{"compound": "the gas-phase reaction SnBr → Sn + Br", "method": "a collision-limit estimate on ωB97M(2)//PBE0-D3(BJ)", "remark": "not checked against measurements; spin-orbit coupling is treated only roughly", "upper bound on log10(k∞/s⁻¹) at 200 °C": -20.4, "upper bound on log10(k∞/s⁻¹) at 300 °C": -14.5, "upper bound on log10(k∞/s⁻¹) at 400 °C": -10.3}
{"compound": "freestanding HfO2 membrane with (-111) faces and 6 cation layers, derived from the monoclinic P21/c polymorph", "system": "bare, doped with 1 Si for Hf per 44 Å² cell, dopants in the outermost cation layer", "method": "r²SCAN+rVV10", "remark": "this method missed its lab check", "ΔE_seg of Si from the film centre (favourable if < 0) [eV per Si]": -1.114}
{"compound": "gaseous ZnH(SH)⁻", "system": "doublet, anion of: hydrido(sulfanyl)zinc", "method": "ωB97X-D3(BJ)", "ZPE [eV]": 0.364}
{"compound": "(0001) surface of β-Si3N4 at initial F and NH coverages of 6.0 and 6.0 nm⁻², respectively, after substitution of 3 F for each of 0.7 N atoms per nm²", "system": "cell area 1.50 nm²", "method": "r²SCAN+rVV10", "remark": "a rebuilt layer, which a real surface needn't reach; from a provisional projection", "pre-modification mean ICOHP of the back bonds to N that survive, at surface Si that becomes bonded to 1 added F [eV]": -8.06, "mean ICOHP of remaining silicon–nitrogen back bonds after the modification at surface Si attached to 1 added F [eV]": -8.37}
{"compound": "an isolated pair of neutral H and Pd atoms", "system": "lowest electronic state found, classical scattering by the repulsive part of the potential, H striking Pd at rest, by laboratory energy", "method": "scalar-relativistic r²SCAN", "remark": "not checked against measurements", "nuclear stopping cross-section εn at an incident energy of 101 eV [eV Å²]": 1.91, "nuclear stopping cross-section εn at an incident energy of 303 eV [eV Å²]": 2.87, "nuclear stopping cross-section εn at an incident energy of 1009 eV [eV Å²]": 3.46, "nuclear stopping cross-section εn at an incident energy of 3028 eV [eV Å²]": 3.31}
{"compound": "MoF5 on Mo(110)", "method": "detailed balance with unit sticking on r²SCAN+rVV10//rev-vdW-DF2", "remark": "the same calculation in rev-vdW-DF2 missed its lab check on binding energies; some starts fell apart, so it may be short-lived", "log10 of the desorption rate constant in s⁻¹ at 200 °C": -28.8, "log10 of the desorption rate constant in s⁻¹ at 300 °C": -20.6, "log10 of the desorption rate constant in s⁻¹ at 400 °C": -14.8}
{"compound": "ZnO:F (P6_3mc, N_F = 5.9×10²⁰ cm⁻³, substitutional on 1.39% of the O sublattice)", "system": "without spin-orbit coupling, periodic arrangement of neutral dopant atoms, undoped bulk r2SCAN cell dimensions", "method": "r2SCAN", "remark": "not checked against measurements", "Ev(doped) − Ev(undoped) for the lowest sublevel of the split edge [eV]": -0.257, "spectral weight in the lowest-energy level arising from valence band edge splitting [%]": 10, "dopant-induced energy shift of the second-lowest-lying state split from the valence-band edge [eV]": 0.010, "spectral weight in the next-to-lowest level arising from valence band edge splitting [%]": 87}
{"compound": "Al(CH2CHCH2)(CH3)* → Al(CH3)* + CH2CHCH2* on Al/Co-terminated CoAl(110)", "method": "harmonic transition-state theory on rev-vdW-DF2", "remark": "this method missed its lab check on barriers", "log10 of the rate constant of the forward reaction in s⁻¹ at 200 °C": 11.3, "log10 of the rate constant of the forward reaction in s⁻¹ at 300 °C": 11.6, "log10 of the rate constant of the forward reaction in s⁻¹ at 400 °C": 11.9, "log10 of the reverse reaction rate per site in s⁻¹ at unit coverages and 300 °C": 8.6}
{"compound": "Ir(111), with a quarter layer of O in fcc hollows (2×2)", "system": "C atom (in C5MoO5; bonded to O, and to 3 Ir of the surface) of reacted Mo(CO)6 (split into C5MoO5 (on Ir and O) and CO (on Ir)), coverage 0.98 per nm²", "method": "RPBE ΔSCF on r²SCAN+rVV10 geometries", "remark": "not checked against measurements; other products may be lower", "C 1s core-level shift (work function of the adsorbate-free surface added) with respect to C bound to O and Mo in gaseous molybdenum hexacarbonyl [eV]": -2.06}
{"compound": "cyclo[C(CH2)CCHCHCH] adsorbed on Si-terminated PtSi(011) (axes b < a < c)", "method": "optB88-vdW//rev-vdW-DF2", "remark": "the same calculation in rev-vdW-DF2 missed its lab check", "formation energy referenced to gas-phase CH4 and H2 [eV]": 6.07}
{"compound": "BCl3 + HI → BCl2I + HCl (gas-phase protonolysis)", "method": "ωB97X-D3(BJ)", "length of the newly formed B–I bond in the first product [angstrom]": 2.11, "Mayer bond order of the new B-I bond in the first product": 1.32, "Hirshfeld charge of B in the first product [e]": 0.11, "length of the new hydrogen–chlorine bond in the second reaction product [angstrom]": 1.28, "H-Cl Mayer BO (bond formed, product 2)": 0.99}
{"compound": "zinc blende GaN with Ca on 8.33% of the cation sites and Ta on 4.17% of the cation sites", "system": "stress-free, one quasi-random Ga42Ca4Ta2N48 cell", "method": "r²SCAN+rVV10", "volume per cation site [Å³]": 23.80}
{"compound": "cubic Rh", "space_group": "Fm-3m", "system": "Si on Rh's site at the coherent twin boundary on (111)", "method": "PBEsol on r²SCAN geometries", "remark": "not checked against measurements", "segregation energy at the site closest to the fault plane (negative = bound) [eV]": -0.069, "segregation energy at the lowest-energy site near the fault (negative = bound) [eV]": -0.066}
{"compound": "diamond cubic Si", "space_group": "Fd-3m", "system": "As interstitial defect, net spin moment: 0 μB for charge +1, 1 μB for charge 0", "method": "HISS", "remark": "one vibration describes it poorly; such values missed their lab check", "S (q = +1, from the q = 0 geometry)": 22, "effective mode energy in charge state +1, one-dimensional +1/0 configuration coordinate [meV]": 13, "S (q = 0, from the q = +1 geometry)": 29, "effective mode energy in charge state 0, one-dimensional +1/0 configuration coordinate [meV]": 15, "FWHM at 0 K of the luminescence from electron capture by a centre of charge +1 [eV]": 0.06, "full width at half maximum of the emission band at 0 K for hole capture at charge 0 [eV]": 0.07}
{"compound": "CH3CH2CH2CH adsorbed on Si-terminated NbSi2(10-12)", "method": "rev-vdW-DF2", "remark": "this method missed its lab check", "formation energy referenced to gas-phase CH4 and H2 [eV]": 2.19}
{"compound": "gas-phase dipolar dissociation e⁻ + Si2H5 → SiH2⁻ + SiH3⁺ + e⁻", "method": "PBE0-D3(BJ)//ωB97X-D3(BJ)", "remark": "not checked against measurements", "0 K thermochemical limit for the reaction [eV]": 9.58}
{"compound": "[Hf(C4H3O6)(OH)2(H2O)]- (solvent: water)", "system": "distorted octahedral, singlet, ligand bound by 1 alcohol O and 2 carboxyl O, protonated at alcohol O; ligand, in any protonation state: L-tartrate", "method": "B3LYP-D4/C-PCM with no outer waters", "highest harmonic vibrational frequency [cm^-1]": 3851}
{"compound": "m-HfO2", "system": "C interstitial defect, total magnetic moment 1 μB for q = +3 and 0 μB for q = +2, metastable configuration at q = +3", "method": "DD-r²SCAN", "remark": "one charge is never the lowest (negative U); such values missed their lab check", "FWHM at 0 K of the luminescence from electron capture by a centre of charge +3 [eV]": 0.65}
{"compound": "otherwise clean Ge(001)-2×1", "system": "reaction SiH2* → Si* + H2(g) (elimination from an adsorbed fragment; the group's H leaves with one of its own H atoms) bridging the two atoms of one dimer (Ge and Ge), 2.56 nm² cell", "method": "r²SCAN+rVV10", "remark": "not checked against measurements", "energy change of reaction, final state = separated products [eV]": 1.41, "reaction energy with products still adsorbed [eV]": 1.36, "desorption energy of the volatile product [eV]": 0.05}
{"compound": "orthorhombic Ge3 Li1 Sr2", "space_group": "Fddd", "system": "r2SCAN-optimized geometry with lattice parameters a < b < c", "method": "r²SCAN + Boltzmann transport with a constant mean free path", "remark": "not checked against measurements; its Fermi surface is small, so slight doping could change this greatly", "three-axis average of the transverse orbital MR at a field-mean free path product of 100 T nm [%]": 3.5, "three-axis average of the transverse orbital MR at a field-mean free path product of 1000 T nm [%]": 130, "longitudinal orbital MR (three-axis average, field × mean free path = 100 T nm) [%]": 1.4, "longitudinal orbital MR (three-axis average, field × mean free path = 1000 T nm) [%]": 15}
{"compound": "polar orthorhombic (Pca21) Hf0.5Zr0.5O2 with Gd on 6.25% of the cation sites and Ta on 6.25% of the cation sites", "system": "zero stress, one Hf14Zr14Gd2Ta2O64 special quasirandom structure (SQS)", "method": "r²SCAN+rVV10", "mean Bader charge on Gd atoms [e]": 2.21, "mean Bader charge on Hf atoms [e]": 2.73, "mean Bader charge on Zr atoms [e]": 2.69, "mean Bader charge on Ta atoms [e]": 3.04, "mean Bader charge on O atoms [e]": -1.35}
{"compound": "orthorhombic Si2 Zr1", "space_group": "Cmcm", "system": "Zr self-interstitial, most stable open-site configuration found, dumbbells excluded", "method": "RPBE + dilute-defect thermodynamics with r²SCAN vibrations", "remark": "not checked against measurements", "log10 of the equilibrium defect concentration per lattice site at 400 °C in the stoichiometric crystal": -39.0, "log10 of the equilibrium defect concentration per lattice site at 400 °C with 0.2 at.% excess Si": -44.1, "log10 of the equilibrium defect concentration per lattice site at 400 °C with 0.2 at.% excess Zr": -28.8}
{"compound": "non-crystalline Ga-Zn oxide of metal composition Ga:Zn = 1:2", "system": "O atom (of a hydroxyl; neighbours Ga at 1.92 Å (which has 4 O), Zn at 1.98 Å (4 O); H at 0.969 Å; 0.97 Å from the defect) at interstitial H (charge -1; as a hydroxyl; nearest metals Ga at 2.3 Å, Zn at 2.4 Å, Ga at 2.7 Å, Ga at 2.8 Å and Zn at 2.9 Å)", "method": "r2SCAN", "remark": "not checked against measurements; a learned potential made the glass; metals trap two of the electrons, and in HSE06 such forms are almost never as stable as charge +1; without the cell's charged background, about 0.2 eV higher per unit of positive charge; with the core hole its sign may differ", "initial-state contribution to the O 1s binding energy shift from the average over O atoms in the defect-free film [eV]": 0.87, "defect-induced initial-state shift in the O 1s binding energy of the same atom [eV]": 1.02}
{"compound": "an As dangling bond (backed by two Ga and one Al) near the interface of Al2O3 on As-terminated GaAs(001)", "system": "1.0 Å into the GaAs from interface 2, the lower As-terminated (001) face of GaAs against Al2O3, total charge +1, reaction: As-H + H on an anion → bare As + H2", "method": "r2SCAN", "remark": "one path at one site in one model; the bonds that change differ from those named; an end point may not be fully relaxed; the path dips below its start; the reactants have a lower arrangement; not checked against measurements", "reaction energy ΔEr (EFS − EIS) [eV]": -1.72}